Computed values

Cl8K4MnNa2 in I4/mmm by HSE06 hybrid DFT (remark: doubtful: it includes the strain energy of another functional's geometry) => energy of mixing from Na6MnCl8 and K6MnCl8 in the Fm-3m structure 30.59 meV/atom
rock salt zirconium mononitride in Fm-3m, niobium-on-zirconium substitution, 1-in-16 replacement by GGA-PBEsol => lattice constant a 4.541 Å, mean distance from the doped site to its 6 nearest neighbours 2.272 Å, change in volume per atom -0.720 %
S4SnTi in Cm by PBE+D3(BJ) => mean spacing of the layers 5.646 Å
orthorhombic barium disilicide, nitrogen-on-silicon substitution (site 3 of 3), 1-in-16 replacement by GGA-PBE => substitution energy 0.79 eV
VWCN in R3m, (11-20) surface, 9.0 Å film by GGA-PBE => work function 4.43 eV
MoPt2Si3 in Pmc2_1, zinc-on-silicon substitution (next to 1 Mo, 5 Pt and 2 Si), 1-in-12 replacement by GGA-PBEsol => substitution energy 0.90 eV
15R-silicon carbide in R3m, neutral carbon interstitial, 40-atom supercell by GGA-PBE => largest shift of a host atom 0.618 Å
rock salt sodium bromide, lead-on-sodium substitution, 1-in-16 replacement by r2SCAN meta-GGA => net spin moment of the cell 1 μB, largest spin moment on one atom 0.479 μB